Calculated properties

TiW2NbC4 in Pmm2
functional: MACE-MPA-0 (machine-learned potential)
remark: without LO-TO splitting
top optical phonon: 606 cm-1

InNi9Sb2 in P-3m1
functional: PET-OMat-S (machine-learned potential)
volume: 12.9 Å³/atom

MgRu2V in Fm-3m, at 10 GPa
functional: DFT-r2SCAN
lowest optical phonon at the zone centre (negative if imaginary): 179.9 cm⁻¹

CsC2O2 in C2/m
functional: DFT-r2SCAN
lowest optical phonon at the zone centre (negative if imaginary): 55.43 cm⁻¹
mean electronic relative permittivity: 2.650
long-wavelength refractive index (mean over directions): 1.628

AuSrO2 in C2/m
functional: DFT-r2SCAN
volume: 15.9 Å³/atom

Ta2HfCN2 in I4mm
functional: MACE-MPA-0 (machine-learned potential)
bulk modulus: 323 GPa

TiHgCu2SSe3 in Cm, +1.5% shear strain between [001] and [010]
functional: SevenNet-l3i5+D3(BJ) (machine-learned potential)
remark: without LO-TO splitting
top optical phonon: 411 cm-1

GaMn in P213, at 10 GPa
functional: DFT (LDA)
density of states within about 0.2 eV of the Fermi level: 0.936 states/eV per atom
spin polarisation near the Fermi level: -24.64 %
largest spin moment on one atom: 2.025 μB

BiMg4AsN6 in Cm
functional: DFT-r2SCAN
static permittivity: 9.9

Sr4SSe3 in Pmmm
functional: PET-MAD-S 1.6+D3(BJ) (machine-learned potential)
lowest optical phonon at the zone centre (negative if imaginary): 71.38 cm⁻¹
mean lattice thermal conductivity at 300 K: 9.371 W/(m K)
mean lattice thermal conductivity at 300 K with a single isotope of each element: 9.618 W/(m K)

Au3In in Pm-3m
functional: rev-vdW-DF2
density of states within about 0.2 eV of the Fermi level: 0.316 states/eV per atom
mean Fermi velocity: 11.87 10⁵ m/s

BeHg4STe4 in Imm2
functional: DFT-PBEsol
remark: without LO-TO splitting
top optical phonon: 404 cm-1

SnSrTe2 in R-3m
functional: DFT-r2SCAN
volume: 35.5 Å³/atom

InPO4 in I41/amd
functional: DFT-PBEsol
remark: without LO-TO splitting
top optical phonon: 1027 cm-1

MgZnSeS in P1
functional: DFT-HSE06
lowest optical phonon at the zone centre (negative if imaginary): 61.45 cm⁻¹

SnCdAg2Te4 in I-42m
functional: DFT-PBEsol
bulk modulus: 45 GPa